According to harmonic transition-state theory on r2SCAN+rVV10//rev-vdW-DF2, the WO(CH<sub>3</sub>)F<sub>3</sub>* fragmentation step giving WOF<sub>3</sub>* + CH<sub>3</sub>* on an W(110) slab (remark: the same calculation in rev-vdW-DF2 missed its lab check on barriers) has a log10 of the forward rate constant in s⁻¹ at 200 °C of 8.1, a log10 of the forward rate constant in s⁻¹ at 300 °C of 9.1, a log10 of the forward rate constant in s⁻¹ at 400 °C of 9.7 and a 300 °C reverse rate constant per site at unit coverages, log10(k/s⁻¹) of -1.2. At the PBE0-D3(BJ)//ωB97X-D3(BJ) level, the gas-phase dissociation MoCpH(CO)3 → MoCp(CO)3 + H (remark: not checked against measurements) shows a BDE at 0 K of 2.77 eV. At the HSE06 level, V_O defect in the interface region of a-HfO<sub>2</sub> on a-InGa<sub>3</sub>Zn<sub>2</sub>O<sub>8</sub> (at a depth of 0.1 Å in amorphous HfO<sub>2</sub> from interface 2, with 2 Hf, 1 In and 1 Zn nearest neighbors) (remark: one site in one model; shallow levels aren't counted; the defect moves or rebonds away from this site; a lower structure may be missing) shows a stable charge q between the valence and conduction band edges of a-InGa<sub>3</sub>Zn<sub>2</sub>O<sub>8</sub> of 2 e. According to LDA + Kubo-Greenwood on PBEsol geometries, amorphous Mo65C35 (melt-quenched, atoms at rest) (remark: the same calculation in r2SCAN missed its lab check on glasses; some light atoms bonded to each other; a learned potential made the glass) has a resistivity at 0 K of 135 μΩ-cm. At the RPBE level, C at the coincidence interface of Cu(111) with N-terminated TiN(111) (one solute atom per 0.66 nm², matched at 4:3 surface cells, rotated by 30°, TiN strained by -2.4% and -2.4%) (remark: the same calculation in r2SCAN missed its lab check; an idealized interface, with no sites tried inside the TiN) shows a Rice-Wang change in work of separation per solute atom, solute on the Cu fracture surface (negative if embrittling) of 0.07 eV. According to HSE06, the V<sub>N</sub>–Mg<sub>Ga</sub> complex in wurtzite gallium nitride [P6<sub>3</sub>mc] (most favourable atomic arrangement for each defect charge) (remark: its two charges lie on unlike sites or axes; not checked against measurements) has a Fermi level above E<sub>V</sub> at which the stable charge state changes between +2 and 0, for a hydrostatic volume change of -1.5% of 0.696 eV, a Fermi level above E<sub>V</sub> at which the stable charge state changes between +2 and 0, for a hydrostatic volume change of +1.5% of 0.911 eV, a (+2/0) charge transition level above the VBM at -2% biaxial strain in the (001) plane of 0.496 eV, a (+2/0) charge transition level above the VBM at +2% biaxial strain in the (001) plane of 0.959 eV, an ε(+2/0) − E<sub>VBM</sub> for the lowest-energy orientation under [100] uniaxial stress at -1% strain of 0.721 eV and an ε(+2/0) − E<sub>VBM</sub> for the lowest-energy orientation under [100] uniaxial stress at +1% strain of 0.829 eV. According to r2SCAN, a Ga atom (neighbours O at 1.88, 1.94, 2.00 and 2.04 Å; H at 1.59 Å; nearest metal Zn at 3.06 Å; 1.59 Å from the defect) at an O vacancy holding one H (charge 0; as H on metal; the missing O was bonded to 2 Ga and 1 Zn; nearest metals Ga at 1.8 Å, Ga at 2.0 Å, Zn at 2.3 Å, In at 3.4 Å and In at 3.9 Å) in low-density amorphous structure of InGaZnO<sub>4</sub> at 5.24 grams per cubic centimetre (remark: not checked against measurements; a learned potential made the glass; it may ionize in a larger cell; this method's Ga and In couplings were 30 to 70% too small in two measured radicals; the isotropic part lacks core polarization; this form is never the stable one in HSE06) has a ⁶⁹Ga Fermi-contact hyperfine constant of 285 MHz, a smallest-magnitude ⁶⁹Ga A-tensor principal value of 272 MHz, an intermediate-magnitude principal component of the gallium-69 hyperfine interaction of 272 MHz and a gallium-69 principal hyperfine parameter A of largest magnitude of 311 MHz. According to r2SCAN+rVV10//rev-vdW-DF2, the SiIN(CH<sub>3</sub>)<sub>2</sub>–TiSi<sub>2</sub>(131) adsorption system (Strukturbericht C54 substrate, Si/Ti termination, Miller indices in the a < b < c setting) (remark: the same calculation in rev-vdW-DF2 missed its lab check; a bond is so stretched that an adsorbate may be little more than its pieces; some starts fell apart, so it may be short-lived) has a formation energy against CH<sub>4</sub>(g), NH<sub>3</sub>(g), SiH<sub>4</sub>(g), HI(g) and H<sub>2</sub>(g) of -1.85 eV. At the r2SCAN+rVV10 level, Sc-alloyed layered hexagonal GaN (buckling fixed at zero) with an overall Sc cation fraction of 41.7% and doped and undoped layers alternating along the c axis (unstrained Ga<sub>28</sub>Sc<sub>20</sub>N<sub>48</sub> supercell) shows a unit-cell dimension a of 3.505 Å and a lattice parameter c of 4.480 Å. At the LAK on r2SCAN geometries level, β-Ga<sub>2</sub>O<sub>3</sub> (space group C2/m) doped with 9.5×10²⁰ cm⁻³ F substituting for 1.67% of the O (periodically repeated neutral dopants, site with 3 Ga neighbors (1 tetrahedrally coordinated), r2SCAN lattice constants of the pristine host, site symmetry m, no SOC) (remark: the same calculation in HSE06 missed its lab check; another form is close in energy, and other methods may prefer it) shows a calculated dopant-induced band-gap change ΔE<sub>g</sub> between host-derived band edges of -0.060 eV. At the r2SCAN level, t-phase (P42/nmc) Hf<sub>0.5</sub>Zr<sub>0.5</sub>O<sub>2</sub> with Gd and Ti dopants on 6.25% and 3.12% of the cation sites and compensating vacancies on 1.56% of the O sublattice (fully relaxed Zr<sub>15</sub>Hf<sub>14</sub>Gd<sub>2</sub>TiO<sub>63</sub> supercell, one special quasi-random structure) (remark: the same calculation in r2SCAN+rVV10 missed its lab check) shows a ΔE vs. Pca2_1 of 10.1 meV per formula unit. At the RPBE on rescaled r2SCAN geometries (VASP) level, Zr substituting for Ag at an intrinsic stacking fault (ISF) on (111) in silver [Fm-3m] (referenced to the corresponding site in the bulk crystal) (remark: not checked against measurements) shows an E<sub>seg</sub> (hexagonal stacking, 1.2 Å from the fault midplane) of 0.025 eV and a site energy ΔE in a cubic (ABC) stacking environment, 3.6 Å from the central plane of the planar defect of 0.003 eV. According to ωB97M-V//ωB97X-D3(BJ), the metathesis reaction WF<sub>6</sub> + SiH<sub>2</sub>Cl<sub>2</sub> → WHF<sub>5</sub> + SiHCl<sub>2</sub>F in the gas phase (remark: not checked against measurements) has an enthalpy of reaction at 298 K of 24.6 kJ/mol, a reaction Gibbs free energy (T = 100 °C, p = 1 bar) of 9.5 kJ/mol, a reaction Gibbs free energy (T = 200 °C, p = 1 bar) of 5.9 kJ/mol, a reaction Gibbs free energy (T = 300 °C, p = 1 bar) of 2.4 kJ/mol and a reaction Gibbs free energy (T = 400 °C, p = 1 bar) of -1.1 kJ/mol. According to r2SCAN+rVV10, Si<sub>2</sub>Cl<sub>6</sub> on the bare rhodium (111) surface (molecular adsorbate, areal density 1.01 nm⁻²) (remark: this method missed its lab check; at best metastable, as a reacted form is lower in r2SCAN+rVV10) has an adsorption energy (negative if bound) of -1.08 eV. According to PBEsol, polar orthorhombic (Pca21) Hf0.5Zr0.5O2 with Sc on 6.25% of the cation sites and compensating vacancies on 1.56% of the O sites ((001) film at -3% biaxial strain, one quasi-random Hf15Zr15Sc2O63 cell, uniform polarization reversal with the polar and spacer layers swapping roles) (remark: the same calculation in r2SCAN+rVV10 missed its lab check; real films switch at far lower fields) has an intrinsic coercive field from the maximum slope of the switching path, forward of 11.3 MV/cm and an intrinsic coercive field from the maximum slope of the switching path, backward of 10.6 MV/cm. According to r2SCAN+rVV10, the reaction Ge2H6(g) → GeH3* + GeH3* (dissociative adsorption; GeH3 goes to the Si atom and GeH3 to the Ge atom) at the two atoms of one dimer (bare Si and bare Ge) on otherwise H-covered Si0.5Ge0.5(001)-2×1, strained to the lattice of Si (−2.0%) (2.36 nm² cell) (remark: this method missed its lab check on barriers; a lower path may exist; one random arrangement of the alloy) has an activation energy from the adsorbed state of 0.83 eV, a relative energy of the transition state (zero = separated reactants) of 0.21 eV and a ΔE‡_overall, largest rise from any state to a subsequent one of 0.83 eV.